Calculations on a neutral vacancy on the Hf sublattice (VHf) (7-fold site) in hexagonal Hf5CuSb3 (hafnium copper antimonide) (P6_3/mcm) (calculated in a cell of 36 atoms) with r2SCAN meta-GGA yield a density of states N(E) averaged over approximately EF ± 0.4 eV of 0.537 states/eV per atom. With DFT-LDA, we obtain for a neutral Nb interstitial (Nb_i) in monoclinic ordered Y3Ta0.5Nb0.5O7 (C2/m) (calculated in a cell of 44 atoms) a total magnetization of the cell of 1 μ_B and a highest spin magnetic moment among all atomic sites of 0.511 μ_B. Calculations on a neutral vacancy on the Rh sublattice (VRh) in tetragonal SrRhIrGe2 (strontium rhodium iridium germanide) (I-4m2) (vs. pure elements, 25 atoms/cell) with rev-vdW-DF2 (remark: doubtful: it includes the strain energy of another functional's geometry) yield an energy of formation of 1.2 eV. With PBEsol+DMFT, we obtain for cubic Ti4Cu2O (titanium copper oxide) (Fd-3m) a long-time d-shell moment in the paramagnet (maximum over sites) of 0.438 μ_B and a max. d-shell μ_inst of 1.688 μ_B. With HSE06+D3, we obtain for a sheet of Al2Te5 (C2/m) (3 layers) a calculated electronic band gap of 1.6 eV. Calculations on monoclinic ordered AlP0.8Sb0.2 (Cm) with EV93 (remark: doubtful) yield a mean electronic dielectric constant ε∞ of 8.276 and a n_avg (long-wavelength limit, mean over directions) of 2.877. Calculations on tetragonal Pd4Ni intermetallic (I4/mmm) with DFT (PBEsol) (remark: doubtful: two programs disagree under PBEsol) yield a density of states N(E) averaged over approximately EF ± 0.2 eV of 1.638 states/eV per atom. Calculations on Hf incorporated on the Nb sublattice (HfNb) (site 2 of 2) in tetragonal ordered Ta0.5Nb2.5Ir (P-4m2) (substituted fraction x = 1/20) with HSE06 hybrid DFT yield a substitutional energy of 0.0 eV. With HISS, we obtain for the (11-20) surface of Sc4InGaN2 (P-6m2) (6.4 Å film) a work function of 3.0 eV. With r²SCAN+SOC, we obtain for a (10-10)-oriented surface of hexagonal TiPdAl intermetallic (P6_3/mmc) (15.4 Å thick film) (remark: doubtful: it includes the strain energy of another functional's geometry) a surface energy σ of 2.1 J/m2. With MACE-MPA-0 (machine-learned potential), we obtain for a neutral La vacancy (next to 10 La, 3 Sb and 2 Sn) in La10Sn3Sb3 (P-62m) (32-atom cell, from the pure elements) an energy of formation of 1.8 eV. With vdW-DF3-opt1, we obtain for the (0001) surface of Mn (P63/mmc) (15.9 Å film) a density of states N(E) averaged over approximately EF ± 0.2 eV of 1.244 states/eV per atom.